compound & space group & case & theory & remark & result \\
\hline
FeCoPtNi & #160 & (11-20) surface, thickness t = 6.5 Å & r²SCAN & - & average DOS within approximately ±0.2 eV of the Fermi level 0.759 states/eV per atom; electron spin polarization in an energy window around EF -62.40 %; largest atomic spin magnetic moment 3.260 Bohr magnetons \\
Ti2InN & R-3m & (11-20) surface, 6.1 Å film & r²SCAN+SOC & - & surface energy σ 1.8 J m⁻² \\
WRh3Al2 & #123 & - & GGA-PBEsol & - & bulk modulus B 247 GPa \\
Ir3Zn2 & R-3m & - & PET-OMAD-S (machine-learned potential) & - & bulk modulus B 249 GPa \\
gittinsite (CaZrSi2O7) & - & Al dopant on a Si site (Al_{Si}), 1-in-6 replacement & mTASK & - & M_tot per cell 1 Bohr magnetons; largest atomic spin magnetic moment 0.693 Bohr magnetons \\
Ag8Cu & #2 & (001) surface, thickness t = 6.1 Å & r²SCAN & - & surface energy σ 1.1 J m⁻² \\
RuCuZn2 & R-3m & (10-10) surface, 7.7 Å film & HSE & - & average DOS within approximately ±0.2 eV of the Fermi level 0.393 states/eV per atom \\
Na2CrF4 & #14 & - & HSEsol & - & magnetic moment per atom 0.6 μ_B/atom \\
K3CrO8 & I-42m & Cs substituting for K (12-fold site), 1 in 6 & v2-sregTM & - & M_tot per cell 1.986 Bohr magnetons; largest atomic spin magnetic moment 1.133 Bohr magnetons \\
Hf3FeCo2 & #164 & neutral antisite Hf on the Fe sublattice (Hf_{Fe}), 36-site supercell, all Δμ = 0 relative to the elemental phases & r²SCAN & - & defect formation energy 2.6 eV \\
MnNi6Zn & #187 & neutral O interstitial defect (O_{i}), 24-site supercell, all Δμ = 0 relative to the elemental phases & r²SCAN & doubtful & defect formation energy -0.1 eV \\
La3Rh2CuIn3 & #189 & (10-10) surface, thickness t = 13.0 Å & GGA-PBEsol & - & WF 2.8 eV \\
Pt5Ag6 & Cm & Au substituting for Pt (next to 8 Ag and 4 Pt), 1 in 15 & r²SCAN & - & lattice parameter along the a axis 14.69 Å; unit-cell edge length b 2.802 Å; c-axis lattice parameter 8.703 Å; mean distance between the dopant and its 12 nearest neighbours 2.861 Å; lattice volume change on a per-atom basis 0.463 % \\
Co8Au & #139 & - & MACE-MPA-0 (machine-learned potential) & - & bulk modulus B 178 GPa \\
YNi4Ga6 & P-6m2 & neutral Ni vacancy (9-fold site), 33-atom cell, from the pure elements & r²SCAN & - & defect formation energy 0.8 eV \\
Be2Zn3SSe4 & Cm & - & HSE & - & theoretical electronic band gap 3.2 eV \\
CaMgIn & #129 & (100) surface, thickness t = 17.8 Å & DFT-LDA & doubtful: it includes the strain energy of another functional's geometry & surface energy σ 0.8 J m⁻² \\
Hg8S6TeSe & Cm & - & Stillinger-Weber (force field) & - & Voigt–Reuss–Hill shear modulus 21.74 GPa; Young's modulus (Voigt–Reuss–Hill average) 58.42 GPa; maximum zone-centre vibrational frequency of the computational cell 344.8 1/cm; Hg4S3Te–Hg4S3Se mixing energy (Pm endmembers as reference) 1.383 meV atom⁻¹; Poisson's ratio (Voigt–Reuss–Hill average) 0.344; longitudinal acoustic velocity (polycrystalline average) 3.405 km/s \\
CdAlSbSe & #160 & (11-20) surface, thickness t = 19.5 Å & r²SCAN & - & ionization energy 5.3 eV \\
Mg2RhNiSb2 & #72 & - & GGA-PBEsol & - & formation energy from the elements -0.4 eV atom⁻¹ \\
Ru3Co & #194 & (0001) surface, thickness t = 8.3 Å & WC & - & WF 5.2 eV \\
GeSi3C3Sn & #38 & - & GGA-PBEsol & - & vt (polycrystal) 4.240 km/s; Debye temperature from elastic constants 583.0 K \\
Y4Ir2Pd & #166 & - & PET-OMat-S (machine-learned potential) & - & average volume per atom 23 Å^3/atom \\
La4RhPd & #124 & (101) surface, thickness t = 4.7 Å & WC & doubtful: it includes the strain energy of another functional's geometry & surface energy σ 1.0 J m⁻² \\
silver antimony disulfide (AgSbS2) & #13 & (001) surface, thickness t = 10.8 Å & GGA-PBEsol & - & conduction band minimum below the vacuum level 4.2 eV \\
LiZrRhPb & #216 & neutral Pb-site vacancy (V_{Pb}), 32-site supercell, all Δμ = 0 relative to the elemental phases & r²SCAN & - & defect formation energy 4.2 eV \\
Hf3CoSi3 & C2/m & Sb substituting for Si (next to 3 Co, 5 Hf and 1 Si), 16.7% Sb & MS-PBEl & doubtful: the average over energy may be far from the value at the Fermi level itself, and can even change the other way & average DOS within approximately ±0.4 eV of the Fermi level 0.462 states/eV per atom \\
Tl2ZnSnSe4 & #121 & (100) surface, thickness t = 12.0 Å & BEEF-vdW & - & conduction band minimum below the vacuum level 5.1 eV \\
LaMnGe & #129 & neutral Mn-site vacancy (V_{Mn}), 24-atom host supercell & GGA-PBEsol & - & average DOS within approximately ±0.4 eV of the Fermi level 0.940 states/eV per atom; electron spin polarization in an energy window around EF -28.02 %; M_tot per cell 12.99 Bohr magnetons; largest atomic spin magnetic moment 2.367 Bohr magnetons \\
CaRuFeP2 & #119 & Se dopant on a P site (Se_{P}), 1-in-10 replacement & GGA-PBEsol & - & substitutional energy 1.2 eV \\
US2Cl2 & #166 & - & MS2 & doubtful & orientationally averaged effective hole mass (harmonic average) 4.231 m_e \\
Sc3HfPd4 & #166 & (11-20) surface, thickness t = 4.6 Å & HSE & - & theoretical electronic band gap 0.0 eV \\